At the rev-vdW-DF2 level, the Sn adatom defect in free-standing monolayer SnO (remark: a further charge may be stable) shows a most stable charge with Fermi level in mid gap of 0.00 e. At the r2SCAN+rVV10 level, interstitial Ga inside the layer of free-standing monolayer GaTe shows a most stable charge with Fermi level in mid gap of 1 e. According to r2SCAN+rVV10, the Pd-adatom defect on free-standing monolayer PdSe2 in the pentagonal phase has a most stable charge with Fermi level in mid gap of 0.00 e. At the DFT-HSE06 level, a vacancy of Se in free-standing monolayer WSe2 (2H) under 2% biaxial compression shows a most stable charge with Fermi level in mid gap of 0.00 e, a highest stable charge of 0.00 e and a lowest stable charge of -1 e. At the rev-vdW-DF2 level, Ru adatom on free-standing monolayer h-BN shows a most stable charge with Fermi level in mid gap of 0.00 e. At the rev-vdW-DF2 level, substitutional defect O_S in an unsupported 2H-MoS2 sheet one monolayer thick shows a most stable charge with Fermi level in mid gap of 0.00 e. According to dielectric-dependent range-separated hybrid r2SCAN, chlorine vacancy in free-standing single-layer BiOCl has a most stable charge with Fermi level in mid gap of 1 e, a highest stable charge of 1 e and a lowest stable charge of -2 e. According to DFT-HSE06, C adatom on a freestanding 1T-phase HfS2 monolayer has a most stable charge with Fermi level in mid gap of 0.00 e, a highest stable charge of 2 e and a lowest stable charge of 0.00 e. At the dielectric-dependent range-separated hybrid r2SCAN level, C interstitial impurity inside a free-standing trigonal-prismatic (2H) MoTe2 monolayer shows a most stable charge with Fermi level in mid gap of 0.00 e, a highest stable charge of 2 e and a lowest stable charge of 0.00 e. According to dielectric-dependent range-separated hybrid r2SCAN, titanium occupying an interior sulfur site in suspended monolayer TiS3 has a most stable charge with Fermi level in mid gap of 1 e, a highest stable charge of 2 e and a lowest stable charge of 0.00 e. At the rev-vdW-DF2 level, Cu_Zr defect in a free-standing 1T-ZrS2 monolayer (remark: a further charge may be stable) shows a most stable charge with Fermi level in mid gap of -1 e. At the DFT-HSE06 level, C_Sn defect in a free-standing 1T-SnS2 monolayer (remark: a further charge may be stable; a charge is only barely stable) shows a most stable charge with Fermi level in mid gap of 0.00 e, a highest stable charge of 2 e and a lowest stable charge of -1 e.